Simulation summary

ReAlPb intermetallic (P4/nmm, no. 129) by GGA-PBEsol → electronic density of states near the Fermi level (within about 0.2 eV) 0.635 states/eV per atom, elastic constant C11 122.7 GPa, elastic constant C12 134.2 GPa, elastic constant C13 45.23 GPa, elastic constant C33 88.52 GPa, elastic constant C44 19.17 GPa
Mo2Cu3Ni intermetallic (P-6m2, no. 187) by GGA-PBEsol (remark: without LO-TO splitting) → ω_max(Γ) 273 cm-1
HfRuCuSi2 (hafnium ruthenium copper silicide) (I-4m2, no. 119), +2.25% (001) biaxial strain by MACE-MPA-0 (machine-learned potential) → lowest zone-centre optic mode frequency (negative when imaginary) 78.43 cm-1
Ra2ScBiO6 (Fm-3m) by PET-MAD-S 1.6 (machine-learned potential) → lowest zone-centre optic mode frequency (negative when imaginary) 24.62 cm-1
Sc2InAlN4 (scandium indium aluminum nitride) (P3m1, no. 156) by SevenNet-l3i5 (machine-learned potential) → bulk elastic modulus 140 GPa
LiYSeTe (P3m1, no. 156) by PET-MAD-S 1.6 (machine-learned potential) → volume 28.4 A^3/atom
In2AlGaSe6 (indium aluminum gallium selenide) (P1, no. 1) by MACE-MPA-0 (machine-learned potential) → volume 28.6 A^3/atom
La3AuZn2 intermetallic (P4/mmm, no. 123) by HSE → E_form -0.49 eV per atom
MgCd2Ir2Ag intermetallic (I4mm, no. 107) by HSE → E_form -0.04 eV per atom
NaAuZn2Sn intermetallic (I4mm, no. 107), using the SrAuZn2Sn cell parameters by AM05 → computed VBM–CBM gap 0.00 eV
Fe4AlGaB4 (C2/m) by r2SCAN+SOC → electronic density of states near the Fermi level (within about 0.4 eV) 0.228 states/eV per atom, largest on-site spin moment 1.598 Bohr magnetons, max. abs. orbital moment on a single atom 0.012 Bohr magnetons
Al2GaB6 (aluminum gallium boride) (R-3m, no. 166) by HSE → electronic density of states near the Fermi level (within about 0.2 eV) 0.111 states/eV per atom
TiSn3Te4S4 (P2/m, no. 10) by r2SCAN+rVV10 → electronic density of states near the Fermi level (within about 0.4 eV) 0.256 states/eV per atom, maximum phonon frequency at Γ (simulation cell) 297.1 cm-1
Ra2LaRuO6 (Fm-3m) by r2SCAN+rVV10 (remark: not the ground state) → computed VBM–CBM gap 0.93 eV
KCsLi2S2 (P4mm) by GGA-PBEsol → low-frequency dielectric constant 8.6
InSnSb (indium tin antimonide) (P3m1, no. 156), uniaxially strained by +1.5% along [0001] by HSE → volume 29.7 A^3/atom
B2NP (P-4m2, no. 115), +2.4% biaxial strain parallel to (110), zero out-of-plane strain by HSEsol → computed VBM–CBM gap 1.92 eV
Zr4Ta4Ag3Au intermetallic (I4mm, no. 107) by GGA-PBEsol → electronic density of states near the Fermi level (within about 0.4 eV) 0.828 states/eV per atom, Hill-averaged shear modulus GH 55.76 GPa, Hill Young's modulus EH 148.8 GPa, maximum phonon frequency at Γ (simulation cell) 198.4 cm-1, formation energy referenced to the P4/nmm phases of ZrTaAg and ZrTaAu -3.689 meV atom⁻¹, Poisson's ratio (Hill) 0.335
AgCu6Ge (P-6m2) by GGA-PBEsol → computed VBM–CBM gap 0.00 eV
In3YSb2Te6 (Cm, no. 8) by GGA-PBEsol → crystal density 6.206 g/cc, ⟨dNN⟩ 3.089 Å, cell length a 7.482 Å, length of lattice vector b 12.98 Å, c 8.336 Å, conventional unit cell angle β 107.5 °
ordered YTe0.5Se0.5 (P4mm, no. 99) by optB88-vdW → volume 27.0 A^3/atom
Fe4Al3GaGe4 (iron aluminum gallium germanide) (I4mm, no. 107) by PET-OMat-S (machine-learned potential) (remark: without LO-TO splitting) → ω_max(Γ) 345 cm-1
BaHSCl (P6_3mc, no. 186) by r²SCAN (remark: without LO-TO splitting) → ω_max(Γ) 2712 cm-1
CaNb2Pt2 intermetallic (I4/mmm, no. 139) by HSE → volume 20.6 A^3/atom
MnSTe (F-43m, no. 216) by GGA-PBEsol → bulk elastic modulus 72 GPa
Sr2CaCo3Si6 (strontium calcium cobalt silicide) (C2/m, no. 12) by GGA-PBEsol → electronic density of states near the Fermi level (within about 0.4 eV) 0.707 states/eV per atom, Hill-averaged shear modulus GH 59.14 GPa, Hill Young's modulus EH 146.7 GPa, Poisson's ratio (Hill) 0.240, longitudinal wave speed cL in a polycrystal 6.277 km/s, isotropic aggregate VS 3.670 km/s
Sc2Ru4ZnGa intermetallic (P4/mmm, no. 123) by MACE-MPA-0 (machine-learned potential) → E_form -0.29 eV per atom
Sc2GeO5 (Cmc2_1, no. 36) by r²SCAN (remark: without LO-TO splitting) → ω_max(Γ) 899 cm-1
Cs2KCoH6 (cesium potassium cobalt hydride) (Fm-3m, no. 225) by GGA-PBEsol → E_form -0.25 eV per atom
K2H2S (I4/mmm) by PET-OMAD-S (machine-learned potential) → E_form -0.65 eV per atom
CsRbBi2S4 (cesium rubidium bismuth sulfide) (C2, no. 5), [100], [010] shear strain component = +3.6% by PET-OMat-S (machine-learned potential) → E_strained − E_unstrained 0.807 meV atom⁻¹, σ_shear 0.183 GPa
Mg3Zn3S2Se2Te2 (C2, no. 5) by optB88-vdW → me* 0.15 m0